DFT results

- Mn_Cu at the metastable Σ5 (310)[001] STGB in θ-CuAl<sub>2</sub>, substituting on the most open Cu site, one solute atom per 0.91 nm²: r2SCAN meta-GGA (remark: not checked against measurements) segregation energy relative to a substitutional site in bulk CuAl<sub>2</sub> (negative = favorable segregation) -0.11 eV